PBEsol ΔSCF on r²SCAN+rVV10 geometries run on fluorinated (001)-oriented m-HfO₂ slab with 7.6 bridge-bonded F atoms per nm², F atom (bonded to C, and to Hf of the surface) of intact adsorbed CHF3, areal coverage of 0.95 per square nanometer (remark: its lab check passed, but had no case like this; one of several forms of this termination; the surface is metastable, as it has a lower form) finished: binding energy Eb of the fluorine 1s level with respect to the vacuum level of the surface without adsorbates (calibrated to one measured line) = 693.78 eV
HSE06 ΔSCF on r²SCAN+rVV10 geometries run on pristine wurtzite ZnO(101̄0), F atom (bonded to 2 Zn of the surface) of reacted ClF3 (split into ClF2 (on O and Zn) and F (on Zn)), areal coverage of 0.75 per square nanometer (remark: its lab check passed, but had no case like this; other products may be lower) finished: binding energy Eb of the fluorine 1s level with respect to the vacuum level of the surface without adsorbates (calibrated to one measured line) = 688.76 eV